With BEEF-vdW, we obtain for the (001) surface plane of Pd2B (palladium boride) (Pnnm, No. 58) (d_slab = 7.8 Å) (remark: doubtful: it includes the strain energy of another functional's geometry) a surface energy of 1.8 J/m2. Calculations on the (001) surface plane of MgZnS2 (magnesium zinc sulfide) (Pnma, No. 62) (d_slab = 13.7 Å) with r2SCAN+D3(BJ)-ATM yield a surface energy of 0.7 J/m2. Calculations on the (010) surface of Mg2B (C2/m) (9.4 Å film) with optB86b-vdW (remark: doubtful: it includes the strain energy of another functional's geometry) yield a surface energy of 1.3 J/m2. With r2SCAN meta-GGA, we obtain for the (100) surface plane of W5Mo4 intermetallic (I4/mmm, No. 139) (d_slab = 14.1 Å) a surface energy of 4.1 J/m2. With vdW-DF-C09, we obtain for LiC2HO2(010) (P-1, No. 2) (d_slab = 9.4 Å) a surface energy of 0.5 J/m2. With HSEsol, we obtain for the (001) surface of NiV2S4 (C2/m) (5.2 Å film) (remark: doubtful: it includes the strain energy of another functional's geometry) a surface energy of 1.7 J/m2. Calculations on the (100) surface of Ta3W2Mo3 (Immm) (6.4 Å film) with HSE06 hybrid DFT (remark: doubtful: it includes the strain energy of another functional's geometry) yield a surface energy of 3.9 J/m2. Calculations on the (010) surface plane of MnCu2Zn6 intermetallic (C2/m, No. 12) (d_slab = 3.8 Å) with vdW-DF-cx (remark: not the ground state; doubtful: it includes the strain energy of another functional's geometry) yield a surface energy of 1.8 J/m2.